rev-vdW-DF2 run on SiH3SiH2 adsorbed on Si-terminated TaSi2(10-12) finished: net Bader charge of the adsorbate = -0.82 e, adsorption-induced work function change at a coverage of one adsorbate per 1.53 nm² = -0.28 eV, wavenumber of the stiffest harmonic adsorbate mode = 2152 cm⁻¹
r²SCAN+rVV10 run on H2Se adsorbed on the clean Cu(111) surface, intact molecule, surface coverage 1.14 nm^-2 finished: net Bader charge of the adsorbate = 0.14 e, adsorbate-induced work function change = -0.75 eV
r²SCAN+rVV10 run on GaEt3 adsorbed on bare Ti(0001), intact molecule, surface coverage 0.84 nm^-2 (remark: the slab's magnetism is unchecked; the slab's magnetism is probably much exaggerated; at best metastable, as a reacted form is lower in r2SCAN+rVV10; some Bader basins are ill defined) finished: net Bader charge of the adsorbate = -1.23 e
r²SCAN+rVV10 run on TaF5 on hydroxylated α-cristobalite SiO2(101) with 4.9 Q3 silanols per nm², intact molecule, surface coverage 0.61 nm^-2 finished: net Bader charge of the adsorbate = -0.08 e, ΔE_vac on adsorption = 0.29 eV
r²SCAN+rVV10 run on ZrCp(NMe2)3 adsorbed on bare Mo(110), intact molecule, surface coverage 0.89 nm^-2 finished: net Bader charge of the adsorbate = -0.54 e, adsorbate-induced work function change = -1.67 eV
rev-vdW-DF2 run on Al(C2H5) on the Al/Ir-terminated (110) surface of IrAl finished: net Bader charge of the adsorbate = 1.24 e, adsorption-induced work function change at a coverage of one adsorbate per 1.02 nm² = -0.41 eV, wavenumber of the stiffest harmonic adsorbate mode = 2995 cm⁻¹
rev-vdW-DF2 run on atomic C adsorbed on Si-terminated C49-TiSi2(021) (axes a < c < b) finished: net Bader charge of the adsorbate = -2.25 e, adsorption-induced work function change at a coverage of one adsorbate per 1.36 nm² = -0.06 eV, wavenumber of the stiffest harmonic adsorbate mode = 910 cm⁻¹
r²SCAN+rVV10 run on AlCl3 adsorbed on germanium (100)-(2×1) with one OH and one H on every dimer, the OH groups lined up on the same side of the row, intact molecule, surface coverage 0.78 nm^-2 finished: net Bader charge of the adsorbate = 0.00 e, ΔE_vac on adsorption = 0.80 eV
r²SCAN+rVV10 run on H2O on pristine cubic (bixbyite) Y2O3(111), intact molecule, surface coverage 0.52 nm^-2 (remark: at best metastable, as a reacted form is lower in r2SCAN+rVV10) finished: net Bader charge of the adsorbate = -0.06 e, ΔE_vac on adsorption = -0.08 eV
r²SCAN+rVV10 run on HfCp2Me2 adsorbed on TiN(111), with a full layer of O in the places of the next N, and H on one O in three, intact molecule, surface coverage 1.08 nm^-2 (remark: an idealized termination) finished: net Bader charge of the adsorbate = 0.05 e, adsorbate-induced work function change = -0.01 eV
r²SCAN+rVV10 run on Hf(OEt)4 adsorbed on β-Si3N4(0001) with 6.0 NH2 and 6.0 NH per nm², coverage 0.67 per nm², intact finished: net Bader charge of the adsorbate = -0.08 e, ΔE_vac on adsorption = 0.23 eV
rev-vdW-DF2 run on CH3CH2CH2CH2 adsorbed on Co(0001) finished: net Bader charge of the adsorbate = -0.32 e, adsorption-induced work function change at a coverage of one adsorbate per 0.85 nm² = -0.95 eV, wavenumber of the stiffest harmonic adsorbate mode = 3012 cm⁻¹